Calculated properties

transition-state theory on optB88-vdW//r²SCAN+rVV10 (no better than guessing on published processes) run on clean tungsten (110) versus OH-terminated amorphous SiO2 (4.1 OH/nm²), initial uptake of HfCl4 after the inhibitor hexafluoroacetylacetone (enol) (100 Pa; a full layer wherever it stays), precursor pressure at the surface 10 Pa (remark: r2SCAN+rVV10 missed its lab check on sticking probabilities; first steps on ideal surfaces, not a film's selectivity; one patch of a glass that a learned potential made; the limits are for a further step that takes 1 s or no time; the slab has a lower form; this approach missed its lab check on selectivity; uptake on W(110) is rough) finished: lower limit of log10 of the uptake-rate ratio W(110)/SiO2 at 150 °C = -4.4, lower limit of log10 of the uptake-rate ratio W(110)/SiO2 at 250 °C = -7.0, lower limit of log10 of the uptake-rate ratio W(110)/SiO2 at 350 °C = -8.6, upper bound for the uptake rate on W(110) relative to that on SiO2, as log10, at 150 °C = 0.0, upper bound for the uptake rate on W(110) relative to that on SiO2, as log10, at 250 °C = 0.0, upper bound for the uptake rate on W(110) relative to that on SiO2, as log10, at 350 °C = 0.1